r2SCAN run on hexagonal Hg2 Y1 (P6/mmm, No. 191) finished: max. atomic moment = 0.14 μB, saturation magnetic polarisation J_s = 0.04 T, abs((N_↑ − N_↓)/(N_↑ + N_↓)) at E_F = 31 %, min(E_non-FM) − E_FM = 11 meV per magnetic atom
r²SCAN+rVV10 run on BiTeI (Pnma) finished: largest principal effective mass of holes = 1.56 m_0, splitting between the top two valence bands at the VBM = 0.10 eV, smallest vertical gap to the next band up among states near the conduction band edge = 0.00 eV, minimum VB1–VB2 splitting over states near the VBM = 0.00 eV, maximum electron or hole effective mass over all directions = 1.56 m_0, heavier of the conduction- and valence-band DOS masses = 1.87 m_0
r²SCAN+rVV10 run on orthorhombic Ca2 Cd1 Sb2 (Cmc21, No. 36) finished: mass density = 4.95 g/cm³, energy relative to competing phases = -35 meV atom⁻¹, crystal binding energy relative to isolated atoms = 3.23 eV/atom
PBEsol, fully quasi-harmonic run on tetragonal B1 Be1 Nb1 (I41md, No. 109) finished: direction-averaged CLTE (PBEsol, full QHA, T = 300 K) = 5.5 ppm/°C